Simulation summary

Q: What does r2SCAN ΔSCF on r2SCAN+rVV10 geometries give for a surface Hf atom (bonded to 6 O, and to F of the adsorbate; 1.3 Å below the adsorbate-free surface's top heavy atom) beside reacted HF (split into F (on Hf) and H (on O)) on clean monoclinic HfO2(-111) slab (coverage 0.76 per nm²) (remark: its lab check passed, but had no case like this; other products may be lower; less sure for a transition metal in a compound)?
A: The ΔBE(Hf 4f7/2) vs. the substrate peak is -0.04 eV, the initial-state component of the Hf 4f7/2 binding energy shift with respect to the substrate line is -0.27 eV and the final-state term of ΔEB(Hf 4f7/2) relative to the substrate peak is 0.23 eV.